First-principles data

orthorhombic Ti5Si2O (Pbam, no. 55) / DFT (r2SCAN) / ΔH_f: -1.2 eV atom⁻¹
ZnGaAsPo (R3m) / DFT (r2SCAN) / ΔH_f: -0.3 eV atom⁻¹
orthorhombic ZnAl2SiO6 (Cmcm, no. 63) / DFT (r2SCAN) / ΔH_f: -2.9 eV atom⁻¹
tetragonal Sr2Mg3S5 (I4/mmm, no. 139) / DFT (r2SCAN) / ΔH_f: -1.7 eV atom⁻¹
IrO2 (Pa-3) / DFT (r2SCAN) / ΔH_f: -0.9 eV atom⁻¹; vs measured: IrO2 (P42/mnm): formation enthalpy = -240.2 kJ/mol, or -0.8298 eV/atom
cubic zinc peroxide / DFT (r2SCAN) / ΔH_f: -0.9 eV atom⁻¹; vs measured: formation enthalpy = -300 kJ/mol, or -1.04 eV/atom
trigonal Cu2TaO3 (P-31m, no. 162) / DFT (r2SCAN) / ΔH_f: -1.7 eV atom⁻¹
trigonal NiPd4 (P-3m1, no. 164) / DFT (r2SCAN) / ΔH_f: 0.0 eV atom⁻¹
monoclinic gallium oxide, ISPIN = 1 / DFT (r2SCAN) / ΔH_f: -2.1 eV atom⁻¹; vs measured: Ga2O3 (C2/m): formation enthalpy = -255.8 kcal/mol (298 K, combustion)
tetragonal TlAgS2 (I-4m2, no. 119) / DFT (r2SCAN) / ΔH_f: -0.2 eV atom⁻¹
orthorhombic Pt3InAs5 (Iba2, no. 45) / r²SCAN+rVV10 / ΔH_f: -0.5 eV atom⁻¹
monoclinic SrCrSnAs2 (C2/m, no. 12) / DFT (r2SCAN) / ΔH_f: -0.6 eV atom⁻¹
Ti7B3 (P63/mcm) / DFT (r2SCAN) / ΔH_f: -0.3 eV atom⁻¹
orthorhombic Rb2CdOF2 (Immm, no. 71) / r²SCAN+rVV10 / ΔH_f: -2.2 eV atom⁻¹
Pt3CuSnGe3 (Pm) / r²SCAN+rVV10 / ΔH_f: -0.3 eV atom⁻¹
monoclinic Y2Mn2Te5 (C2/m, no. 12) / r²SCAN+rVV10 / ΔH_f: -1.1 eV atom⁻¹
monoclinic La2NbO4 (Cm, no. 8) / DFT (r2SCAN) / ΔH_f: -3.2 eV atom⁻¹
monoclinic SrCuAsF7 (P21/m, no. 11) / DFT (r2SCAN) / ΔH_f: -2.7 eV atom⁻¹
BaCoPtO4 (P21/m) / r²SCAN+U / ΔH_f: -1.6 eV atom⁻¹
orthorhombic scandium oxide (Immm, no. 71), ISPIN = 1 / r²SCAN+U / ΔH_f: -3.9 eV atom⁻¹; vs measured: Sc2O3 (Ia-3): formation enthalpy = -1906.7 kJ/mol (298 K)
BaTaCu2As3 (P2221) / DFT (r2SCAN) / ΔH_f: -0.6 eV atom⁻¹
tetragonal FeIr (P4/mmm, no. 123), ISPIN = 1 / DFT (r2SCAN) / ΔH_f: 0.3 eV atom⁻¹
monoclinic YRhWO6 (P21/c, no. 14) / r²SCAN+rVV10 / ΔH_f: -2.5 eV atom⁻¹
RbSc2PS2 (P-3m1) / r²SCAN+rVV10 / ΔH_f: -1.9 eV atom⁻¹
orthorhombic FeScSb2O6 (Pcc2, no. 27) / r²SCAN+U+rVV10 / ΔH_f: -2.1 eV atom⁻¹
orthorhombic Y2Fe2Al (Immm, no. 71) / DFT (r2SCAN) / ΔH_f: -0.1 eV atom⁻¹
tetragonal W2MnB2 (P4/mbm, no. 127) / DFT (r2SCAN) / ΔH_f: -0.4 eV atom⁻¹
MnGeSi2N5 (P21/c) / DFT (r2SCAN) / ΔH_f: -0.8 eV atom⁻¹
monoclinic MgMn2Rh2P4 (P21/m, no. 11) / r²SCAN+rVV10 / ΔH_f: -0.6 eV atom⁻¹
Zn2SnO3(CO3) (P-1) / r²SCAN+rVV10 / ΔH_f: -1.6 eV atom⁻¹
rhombohedral La2Sm3Th3O12 (R3m, no. 160) / r²SCAN0 / ΔH_f: -3.8 eV atom⁻¹
LaSc(BH4)6 (P-31c) / r²SCANh / ΔH_f: -0.3 eV atom⁻¹